[LAK on r2SCAN geometries] low-density a-InGaZnO4 (ρ = 5.53 g/cm³), In atom (bonded to 5 O; to 6 O without the defect; 2.51 Å from the defect) at an O vacancy holding one H (charge +1; as H on metal; the missing O was bonded to 4 In; nearest metals In at 2.2 Å, In at 2.3 Å, In at 2.5 Å, In at 2.5 Å and Ga at 3.5 Å) (remark: such values missed their lab check, which had only other elements; a learned potential made the glass): ¹¹⁵In NMR quadrupolar coupling parameter C_Q = 242 MHz